## low-density amorphous InGaZnO4 (4.75 g/cm³), O atom (bonded to 3 In and 1 Zn; 3.38 Å from the defect) at an O vacancy holding one H (charge -1; as H on metal; the missing O was bonded to 1 In, 1 Ga and 1 Zn; nearest metals In at 1.7 Å, Zn at 1.8 Å, Ga at 2.3 Å, In at 3.7 Å and In at 4.2 Å)
r2SCAN results
remark: not checked against measurements; a learned potential made the glass; metals trap two of the electrons, and in HSE06 such forms are almost never as stable as charge +1; without the cell's charged background, about 0.2 eV higher per unit of positive charge; with the core hole its sign may differ
initial-state O 1s binding-energy shift (relative to its element's mean in the defect-free film): -0.11 eV
initial-state O 1s binding-energy shift (relative to the same atom without the defect): -0.10 eV